Computed values

Calculations on a neutral Ag_Al center in Ag1 Al1 Cu1 (P3m1, no. 156) (27 atoms per supercell, pure elements as reference) with PET-OMat-S (machine-learned potential) yield a formation energy of 0.17 eV.

With r2SCAN, we obtain for a neutral Va_N center (site 4 of 4) in Ge3N4 (trigermanium tetranitride) (P31c, no. 159) (28-atom simulation cell, Ge-rich chemical potentials) a formation energy of 3.02 eV.

With PBE+D3, we obtain for a neutral Ga_Bi center in zinc-blende gallium bismide (F-43m, no. 216) (32-atom simulation cell, Ga-rich chemical potentials) (remark: doubtful: it includes the strain energy of another functional's geometry) a formation energy of 0.55 eV.

Calculations on a neutral Va_Ge center (site 1 of 10) in ordered Ge0.8125Si0.1875 (Cm, no. 8) (32-atom simulation cell, Ge-rich chemical potentials) with PBEsol (remark: doubtful) yield a formation energy of 2.20 eV.

With SevenNet-l3i5 (machine-learned potential), we obtain for a neutral P_As center (site 2 of 3) in ordered InP0.125As0.875 (R3, no. 146) (32 atoms per supercell, pure elements as reference) a formation energy of 0.06 eV.

With r2SCAN, we obtain for a neutral Va_Cd center (site 1 of 3) in ordered Cd0.75Hg0.25S0.75Se0.25 (P3m1, no. 156) (32 atoms per supercell, pure elements as reference) a formation energy of 4.24 eV.

With PBE, we obtain for a neutral Va_Sb center in NiAs-type PtSb (P63/mmc, no. 194) (32-atom simulation cell, Sb-rich chemical potentials) a formation energy of 1.56 eV.

With r2SCAN, we obtain for a neutral Va_Ge center (site 1 of 2) in ordered Ge0.2Si0.8 (Cm, no. 8) (30-atom simulation cell, Ge-rich chemical potentials) (remark: doubtful: it includes the strain energy of another functional's geometry) a formation energy of 3.87 eV.

With r2SCAN, we obtain for a neutral Va_W center in WN (tungsten mononitride) (P3m1, no. 156) (36-atom simulation cell, N-rich chemical potentials) a formation energy of 1.50 eV.

With PET-MAD-S 1.6 (machine-learned potential), we obtain for a neutral C vacancy (site 5 of 6) in GeSi6C6Sn (Cm) (42-atom cell, from the pure elements) a formation energy of 3.43 eV.

Calculations on a neutral Va_O center (5-fold site) in ordered Ba0.5Sr0.5TiO3 (I4mm, no. 107) (30 atoms per supercell, pure elements as reference) with MACE-MPA-0 (machine-learned potential) yield a formation energy of 5.19 eV.

With PET-OMAD-S (machine-learned potential), we obtain for a neutral Va_Hf center in C2 Hf1 Ta1 (R-3m, no. 166) (28 atoms per supercell, pure elements as reference) a formation energy of 6.55 eV.

With r2SCAN, we obtain for a neutral Pb vacancy in PbSnSSe (Pmm2) (32-atom cell, from the pure elements) (remark: doubtful) a formation energy of 1.54 eV.

Calculations on a neutral Va_Ti center in cubic strontium titanium trioxide (40 atoms per supercell, pure elements as reference) with optB88-vdW (remark: doubtful: it includes the strain energy of another functional's geometry) yield a formation energy of 14.99 eV.

With MACE-MPA-0 (machine-learned potential), we obtain for a neutral Va_Mo center in Mo1 N3 W2 (P-6m2, no. 187) ((0001) biaxial strain ε = +2%, 24-atom cell, relative to the pure elements) a formation energy of 0.30 eV.

With MACE-MPA-0 (machine-learned potential), we obtain for a neutral Al vacancy (next to 4 Ag and 8 Al) in AgAl3 (C2/m) (36-atom cell, Ag-rich) a formation energy of 0.24 eV.